NaLiSc2Se4 (I-4) | DFT-HSE06 | calculated E_g^dir: 3.673 eV
ZnTeO4 (P2/c, #13) | DFT-HSE06 | calculated E_g^dir: 3.222 eV
AgIn3Au2 (R3m, #160) | PET-OMAD-S (machine-learned potential) | lowest zone-center optical phonon frequency (negative if imaginary): 27.08 cm^-1
Li2ClI (I-42d, #122), -3% biaxial strain in the (001) plane | AM05 | ⟨ε_∞⟩: 2.961 | direction-averaged n(0): 1.721 | Δn (n_e − n_o): 0.013
InPdLi2 (F-43m, #216) | DFT-HSE06 | density of electronic states g(E) within roughly 0.2 eV on either side of the Fermi level: 0.317 states/eV per atom | mean Fermi velocity ⟨v_F⟩: 10.59 10⁵ m/s
CoW2Ta3 (P4/mmm, #123) | DFT-HSE06 | average volume per atom: 15.9 A^3/atom
InLiNa4O4 (C2, #5) | DFT-r2SCAN | average volume per atom: 14.4 A^3/atom
AgAu3 (Cmmm, #65) | DFT-r2SCAN | density of electronic states g(E) within roughly 0.4 eV on either side of the Fermi level: 0.281 states/eV per atom
Au2CsCl2I (P21/m, #11) | DFT-PBEsol | lowest zone-center optical phonon frequency (negative if imaginary): -54.47 cm^-1
Cu2NaKSe2 (P-3m1, #164), -3% biaxial strain in the (0001) plane | DFT (LDA) | average volume per atom: 19.9 A^3/atom
MgPdNiIn (F-43m) | SOGGA11 | lowest zone-center optical phonon frequency (negative if imaginary): 105.5 cm^-1
SbAsN6 (R3), +0.5% uniaxial strain along [11-20] | DFT-r2SCAN | average lateral strain: -0.152 %